Computed values

rhombohedral gold(0001) slab (R-3m), t_film = 21.4 Å
functional: hybrid DFT (HSE06)
density of states within about 0.2 eV of the Fermi level: 0.268 states/eV per atom

orthorhombic HfZr2N (Immm)
functional: r²SCAN+SOC
density of states within about 0.2 eV of the Fermi level: 0.476 states/eV per atom
mean Fermi velocity: 4.044 10⁵ m/s

Ni2AgSn, (100) film, about 9 Å thick ({0001} on the underlying hexagonal axes), with Bi for the outermost Sn
functional: vdW-DF2
density of states within about 0.2 eV of the Fermi level: 0.613 states/eV per atom

tetragonal Cd4SnS5(001) slab (I4/mmm), t_film = 13.6 Å
functional: SOGGA
density of states within about 0.2 eV of the Fermi level: 0.146 states/eV per atom